Computed values

Within GGA-PBEsol, a nanosheet of Sn2TaS5Se is found to have a density of states within about 0.4 eV of the Fermi level of 0.206 states/eV per atom.
Within GGA-PBE, a S-on-Sb substitution in AlInPSb (R3m, rhombohedral) (site fraction 1/7) (remark: doubtful) is found to have a density of states within about 0.4 eV of the Fermi level of 0.157 states/eV per atom.
Al4CuIr (I422, tetragonal) was studied in GGA-PBE, where its density of states within about 0.4 eV of the Fermi level equals 0.406 states/eV per atom.
Within GGA-PBE, the neutral Ca vacancy in C15 Pt2Ca (Fd-3m, cubic) (supercell size: 24 atoms) is found to have a density of states within about 0.4 eV of the Fermi level of 0.535 states/eV per atom.
A Zn-on-Ag substitution (site 3 of 3) in Ag3Sb (Pmm2, orthorhombic) (Zn doping level: 16.7%) was studied in PBEsol+D3(BJ), where its density of states within about 0.4 eV of the Fermi level equals 0.304 states/eV per atom.
Within GGA-PBEsol, a neutral Pt antisite on the Al site in AlPtMo6 (Pm-3, cubic) (supercell size: 32 atoms) is found to have a density of states within about 0.4 eV of the Fermi level of 0.744 states/eV per atom.
Within r²SCAN, Si7CGe6 (R3m, rhombohedral) is found to have a density of states within about 0.4 eV of the Fermi level of 0.057 states/eV per atom.
SiSn (R3m, rhombohedral) was studied in SCAN (remark: doubtful), where its density of states within about 0.4 eV of the Fermi level equals 0.107 states/eV per atom.
Within GGA-PBE, an O-on-N substitution in NbTa2N3 (P-6, hexagonal) (site fraction 1/18) is found to have a density of states within about 0.4 eV of the Fermi level of 0.172 states/eV per atom.
A Ti-on-Hf substitution in rock salt HfC (Fm-3m, cubic) (site fraction 1/16) was studied in r²SCAN, where its density of states within about 0.4 eV of the Fermi level equals 0.122 states/eV per atom.
A neutral vanadium antisite on the W site in VTiW2O8 (Immm, orthorhombic) (supercell size: 36 atoms) was studied in GGA-PBE (remark: not the ground state), where its density of states within about 0.4 eV of the Fermi level equals 0.392 states/eV per atom, its spin polarisation near the Fermi level equals 39.13 %, its net spin moment of the cell equals 9.193 μB and its largest spin moment on one atom equals 1.503 μB.
A F-on-C substitution (site 2 of 6) in NbTa3Hf2C6 (Pm, monoclinic) (site fraction 1/12) was studied in r²SCAN, where its density of states within about 0.4 eV of the Fermi level equals 0.271 states/eV per atom.
Within GGA-PBEsol, V4MoSi3 (I4/mcm, tetragonal) is found to have a density of states within about 0.4 eV of the Fermi level of 0.712 states/eV per atom.
Within PBE+D3(BJ), a Fe-on-Nb substitution (next to 6 S) in Nb2S3Se (P3m1, trigonal) (site fraction 1/8) (remark: doubtful) is found to have a density of states within about 0.4 eV of the Fermi level of 0.478 states/eV per atom.
Within RPBE, a Nb-on-Hf substitution in D023 Al3Hf (Nb doping level: 12.5%) is found to have a density of states within about 0.4 eV of the Fermi level of 0.291 states/eV per atom.
Within GGA-PBE, MoCoTa (P3m1, trigonal) is found to have a density of states within about 0.4 eV of the Fermi level of 1.135 states/eV per atom, a spin polarisation near the Fermi level of -7.82 % and a largest spin moment on one atom of 1.558 μB.
Within rev-vdW-DF2, Cr substituting for W in NbWS2Se2 (P3m1) (1 in 4) (remark: doubtful) is found to have a density of states within about 0.4 eV of the Fermi level of 0.396 states/eV per atom.
Ti2Cl3IBr2 (Pm, monoclinic) was studied in PBE+D3(BJ), where its density of states within about 0.4 eV of the Fermi level equals 0.495 states/eV per atom, its largest spin moment on one atom equals 0.107 μB and its energy of mixing from Ti2Cl3I3 and Ti2Cl3Br3 in the Pm structure equals 1.337 meV/atom.
GaBNSb (P3m1, trigonal) was studied in GGA-PBE, where its density of states within about 0.4 eV of the Fermi level equals 0.145 states/eV per atom.
Within GGA-PBE, Sn7Si (I-42m, tetragonal) is found to have a density of states within about 0.4 eV of the Fermi level of 0.458 states/eV per atom.
Within LDA, a neutral N vacancy in NbW2CN2 (P-6m2) (24-atom cell) is found to have a density of states within about 0.4 eV of the Fermi level of 0.327 states/eV per atom.
Within PW91, a neutral Au-on-Pt antisite (next to 12 Pt) in Pt7Au (Fm-3m) (32-atom cell) is found to have a density of states within about 0.4 eV of the Fermi level of 1.214 states/eV per atom.
A Fe-on-Co substitution (6-fold site) in Co7Ti4Ge6 (Im-3m, cubic) (site fraction 1/14) was studied in GGA-PBEsol, where its density of states within about 0.4 eV of the Fermi level equals 0.571 states/eV per atom.
Within GGA-PBE, an Al-on-In substitution (next to 4 In and 8 Pd) in In3Pd5 (Pbam, orthorhombic) (Al doping level: 8.33%) is found to have a density of states within about 0.4 eV of the Fermi level of 0.366 states/eV per atom.